According to rev-vdW-DF2, atomic carbon adsorbed on tungsten (110) has a shortest bond from adsorbate C to surface W of 2.00 Å.